DFT results

Crystal  Symmetry  Functional  Remark  net spin moment [μ_B/atom]
Cs2CuVS4  Fddd  r²SCAN+rVV10  -  0.00
Ac2GeF2  P-3m1  DFT-r2SCAN  -  0.00
NaI·2H2O  P-1  r²SCAN+rVV10  -  0.00
NbW3  Fm-3m  DFT-r2SCAN  -  0.00
Hf4InC2S  P-6m2  DFT-r2SCAN  -  0.00
In2Te2S  Imm2  DFT-HSE06  -  0.00
NbRhGe  F-43m  DFT-r2SCAN  -  0.00
PbSe2  I4/mcm  rev-vdW-DF2  -  0.00
ordered Hf0.5Ti1.5As  I4mm  DFT-r2SCAN  -  0.00
NH3  P63/mmc  r²SCAN+rVV10  -  0.00
CaRhO3  Cmcm  DFT-PBEsol  -  0.00
antimony triiodide (SbI3)  R3c  r²SCAN+rVV10  -  0.00
Ca3Ga2N4  C2/c  DFT-r2SCAN  -  0.00
InCr3S6  C2/m  r²SCAN+rVV10  -  0.00
Zr3TiGe2O12  C2  PBE0  -  0.00
Li2CdMnF6  R3  r²SCAN+U  the magnetic order is undecided  0.50
ordered Mg0.125Zn0.875  P-6m2  DFT-r2SCAN  -  0.00
cobalt monogermanide (CoGe)  Pnma  DFT-r2SCAN  -  0.00
MoTc2C  R-3m  DFT-r2SCAN  -  0.00
LiSrH2Br  P4/nmm  DFT-r2SCAN  -  0.00
Rh2Te3  R-3c  DFT-r2SCAN  -  0.00
PbHfO3  Pbam  DFT-r2SCAN  -  0.00
Hf4TaN5  R-3m  DFT-r2SCAN  -  0.00
LuCdCBr  P-3m1  r²SCAN+D4  -  0.00